Simulation summary

Si on Zr's site next to Ti on Zr's site in monoclinic ZrO2 (P21/c) (in its lowest form at each charge) was studied in DD-r²SCAN (remark: not checked against measurements), where its lowest principal value of the elastic dipole (positive if it expands the crystal) (charge 0) equals -14.5 eV, its middle principal value of the elastic dipole (positive if it expands the crystal) (charge 0) equals -7.7 eV and its highest principal value of the elastic dipole (positive if it expands the crystal) (charge 0) equals 3.7 eV.
Substitutional Ge on the Al site complexed with substitutional Hf on the Al site in AlN (aluminium nitride) (ground-state configuration in each charge state) was studied in DD-r²SCAN (remark: not checked against measurements), where its lowest principal value of the elastic dipole (positive if it expands the crystal) (charge -1, Fermi level at the valence band top) equals 12.6 eV, its middle principal value of the elastic dipole (positive if it expands the crystal) (charge -1, Fermi level at the valence band top) equals 24.5 eV and its highest principal value of the elastic dipole (positive if it expands the crystal) (charge -1, Fermi level at the valence band top) equals 27.7 eV.
Within DFT (r2SCAN), substitutional Be on the In site complexed with substitutional S on the P site in InP (indium monophosphide) (ground-state configuration in each charge state) is found to have a lowest principal value of the elastic dipole (positive if it expands the crystal) (charge 0) of -10.4 eV, a middle principal value of the elastic dipole (positive if it expands the crystal) (charge 0) of -10.4 eV and a highest principal value of the elastic dipole (positive if it expands the crystal) (charge 0) of -9.5 eV.
Substitutional Ga on the Si site complexed with antisite Si on the C sublattice in 4H-carborundum (ground-state configuration in each charge state) was studied in DD-r²SCAN (remark: the pair may not be bound; not checked against measurements), where its lowest principal value of the elastic dipole (positive if it expands the crystal) (charge -1, Fermi level at the valence band top) equals 25.4 eV, its middle principal value of the elastic dipole (positive if it expands the crystal) (charge -1, Fermi level at the valence band top) equals 27.8 eV and its highest principal value of the elastic dipole (positive if it expands the crystal) (charge -1, Fermi level at the valence band top) equals 32.2 eV.
Within hybrid DFT (HSE06), substitutional La on the Hf site complexed with substitutional Ta on the Hf site in o-hafnium(IV) oxide (Pca2_1) (ground-state configuration in each charge state) (remark: the supercell may bias an open shell's anisotropy; not checked against measurements) is found to have a lowest principal value of the elastic dipole (positive if it expands the crystal) (charge -3, Fermi level at the valence band top) of 15.1 eV, a middle principal value of the elastic dipole (positive if it expands the crystal) (charge -3, Fermi level at the valence band top) of 20.2 eV and a highest principal value of the elastic dipole (positive if it expands the crystal) (charge -3, Fermi level at the valence band top) of 39.3 eV.
Substitutional Mg on the Si site complexed with antisite Si on the N sublattice in beta-trisilicon tetranitride (ground-state configuration in each charge state) was studied in DFT (r2SCAN) (remark: the supercell may bias an open shell's anisotropy; not checked against measurements), where its lowest principal value of the elastic dipole (positive if it expands the crystal) (charge 0) equals -1.9 eV, its middle principal value of the elastic dipole (positive if it expands the crystal) (charge 0) equals 12.4 eV and its highest principal value of the elastic dipole (positive if it expands the crystal) (charge 0) equals 22.4 eV.
Substitutional Sb complexed with a H interstitial defect in Ge (germanium) (ground-state configuration in each charge state) was studied in DD-r²SCAN, where its lowest principal value of the elastic dipole (positive if it expands the crystal) (charge 0) equals 6.1 eV, its middle principal value of the elastic dipole (positive if it expands the crystal) (charge 0) equals 6.1 eV and its highest principal value of the elastic dipole (positive if it expands the crystal) (charge 0) equals 9.4 eV.
Within hybrid DFT (HSE06), substitutional Mg on the Al site complexed with a Cu interstitial defect in α-aluminum(III) oxide (ground-state configuration in each charge state) (remark: the supercell may bias an open shell's anisotropy; not checked against measurements) is found to have a lowest principal value of the elastic dipole (positive if it expands the crystal) (charge +1, Fermi level at the valence band top) of 11.3 eV, a middle principal value of the elastic dipole (positive if it expands the crystal) (charge +1, Fermi level at the valence band top) of 15.6 eV and a highest principal value of the elastic dipole (positive if it expands the crystal) (charge +1, Fermi level at the valence band top) of 37.3 eV.
Within DFT (r2SCAN), Si on Y's site next to interstitial O in cubic Y2O3 (Ia-3) (in its lowest form at each charge) (remark: not checked against measurements) is found to have a lowest principal value of the elastic dipole (positive if it expands the crystal) (charge -1, Fermi level at the valence band top) of -4.1 eV, a middle principal value of the elastic dipole (positive if it expands the crystal) (charge -1, Fermi level at the valence band top) of -1.2 eV and a highest principal value of the elastic dipole (positive if it expands the crystal) (charge -1, Fermi level at the valence band top) of 15.4 eV.
Within DFT (r2SCAN), La on Hf's site next to Si on Hf's site in HfSiO4 (I41/amd) (in its lowest form at each charge) (remark: not checked against measurements) is found to have a lowest principal value of the elastic dipole (positive if it expands the crystal) (charge -1, Fermi level at the valence band top) of 0.4 eV, a middle principal value of the elastic dipole (positive if it expands the crystal) (charge -1, Fermi level at the valence band top) of 14.0 eV and a highest principal value of the elastic dipole (positive if it expands the crystal) (charge -1, Fermi level at the valence band top) of 24.5 eV.
Within hybrid DFT (HSE06), substitutional Sc on the Ca site complexed with the Ca vacancy in fluorite calcium difluoride (minimum-energy geometry along the jump path) (remark: not checked against measurements) is found to have a lowest principal value of the elastic dipole (positive if it expands the crystal) (charge -1, Fermi level at the valence band top) of -0.3 eV, a middle principal value of the elastic dipole (positive if it expands the crystal) (charge -1, Fermi level at the valence band top) of 1.8 eV and a highest principal value of the elastic dipole (positive if it expands the crystal) (charge -1, Fermi level at the valence band top) of 2.2 eV.
Within hybrid DFT (HSE06), substitutional Mg on the Si site complexed with substitutional N on the O site in α-quartz silicon(IV) oxide (ground-state configuration in each charge state) (remark: the supercell may bias an open shell's anisotropy; not checked against measurements) is found to have a lowest principal value of the elastic dipole (positive if it expands the crystal) (charge 0) of -23.8 eV, a middle principal value of the elastic dipole (positive if it expands the crystal) (charge 0) of 0.8 eV and a highest principal value of the elastic dipole (positive if it expands the crystal) (charge 0) of 13.1 eV.
Substitutional C on the O site complexed with substitutional Ti on the Hf site in HfZrO4 (hafnium zirconate) (Pc) (ordered alloy, ground-state structure in each charge state) was studied in DD-r²SCAN (remark: not checked against measurements), where its lowest principal value of the elastic dipole (positive if it expands the crystal) (charge -2, Fermi level at the valence band top) equals 0.1 eV, its middle principal value of the elastic dipole (positive if it expands the crystal) (charge -2, Fermi level at the valence band top) equals 7.8 eV and its highest principal value of the elastic dipole (positive if it expands the crystal) (charge -2, Fermi level at the valence band top) equals 11.0 eV.
Within DFT (r2SCAN), a vacancy of Te next to interstitial H in ZnTe (F-43m) (in its lowest form at each charge) (remark: not checked against measurements) is found to have a lowest principal value of the elastic dipole (positive if it expands the crystal) (charge +1, Fermi level at the valence band top) of -5.5 eV, a middle principal value of the elastic dipole (positive if it expands the crystal) (charge +1, Fermi level at the valence band top) of 2.3 eV and a highest principal value of the elastic dipole (positive if it expands the crystal) (charge +1, Fermi level at the valence band top) of 2.9 eV.
Substitutional Ti on the Ga site complexed with substitutional Zn on the Ga site in beta-gallium sesquioxide (ground-state configuration in each charge state) was studied in DD-r²SCAN (remark: the supercell may bias an open shell's anisotropy; not checked against measurements), where its lowest principal value of the elastic dipole (positive if it expands the crystal) (charge +1, Fermi level at the valence band top) equals 5.0 eV, its middle principal value of the elastic dipole (positive if it expands the crystal) (charge +1, Fermi level at the valence band top) equals 5.7 eV and its highest principal value of the elastic dipole (positive if it expands the crystal) (charge +1, Fermi level at the valence band top) equals 8.2 eV.
Substitutional In on the Zn site complexed with the Se vacancy in ZnSe (zinc monoselenide) (ground-state configuration in each charge state) was studied in hybrid DFT (HSE06) (remark: not checked against measurements), where its lowest principal value of the elastic dipole (positive if it expands the crystal) (charge -1, Fermi level at the valence band top) equals -8.4 eV, its middle principal value of the elastic dipole (positive if it expands the crystal) (charge -1, Fermi level at the valence band top) equals -7.3 eV and its highest principal value of the elastic dipole (positive if it expands the crystal) (charge -1, Fermi level at the valence band top) equals -0.7 eV.
Substitutional C on the N site complexed with antisite N on the O sublattice in Si2N2O (disilicon dinitride oxide) (Cmc2_1) (ground-state configuration in each charge state) was studied in DFT (r2SCAN) (remark: the supercell may bias an open shell's anisotropy; not checked against measurements), where its lowest principal value of the elastic dipole (positive if it expands the crystal) (charge +1, Fermi level at the valence band top) equals -20.2 eV, its middle principal value of the elastic dipole (positive if it expands the crystal) (charge +1, Fermi level at the valence band top) equals -1.0 eV and its highest principal value of the elastic dipole (positive if it expands the crystal) (charge +1, Fermi level at the valence band top) equals 9.6 eV.
Within DD-r²SCAN, substitutional Be complexed with substitutional S in diamond (carbon) (ground-state configuration in each charge state) is found to have a lowest principal value of the elastic dipole (positive if it expands the crystal) (charge -1, Fermi level at the valence band top) of 22.6 eV, a middle principal value of the elastic dipole (positive if it expands the crystal) (charge -1, Fermi level at the valence band top) of 28.1 eV and a highest principal value of the elastic dipole (positive if it expands the crystal) (charge -1, Fermi level at the valence band top) of 47.5 eV.
A vanadium interstitial defect in rutile tin(IV) oxide (P4_2/mnm) (minimum-energy geometry along the jump path) was studied in hybrid DFT (HSE06) (remark: the supercell may bias an open shell's anisotropy; not checked against measurements), where its lowest principal value of the elastic dipole (positive if it expands the crystal) (charge +3, Fermi level at the valence band top) equals 7.0 eV, its middle principal value of the elastic dipole (positive if it expands the crystal) (charge +3, Fermi level at the valence band top) equals 10.3 eV and its highest principal value of the elastic dipole (positive if it expands the crystal) (charge +3, Fermi level at the valence band top) equals 19.5 eV.
Substitutional Li on the Ga site complexed with a Li interstitial defect in GaN (gallium mononitride) (ground-state configuration in each charge state) was studied in DD-r²SCAN (remark: not checked against measurements), where its lowest principal value of the elastic dipole (positive if it expands the crystal) (charge -1, Fermi level at the valence band top) equals 3.8 eV, its middle principal value of the elastic dipole (positive if it expands the crystal) (charge -1, Fermi level at the valence band top) equals 4.4 eV and its highest principal value of the elastic dipole (positive if it expands the crystal) (charge -1, Fermi level at the valence band top) equals 6.9 eV.
Within hybrid DFT (HSE06), a Pd interstitial defect in GaAs (gallium monoarsenide) (minimum-energy geometry along the jump path) (remark: a rival form or path lies close; the same calculation in r2SCAN missed its lab check) is found to have a lowest principal value of the elastic dipole (positive if it expands the crystal) (charge 0) of 5.6 eV, a middle principal value of the elastic dipole (positive if it expands the crystal) (charge 0) of 7.1 eV and a highest principal value of the elastic dipole (positive if it expands the crystal) (charge 0) of 7.1 eV.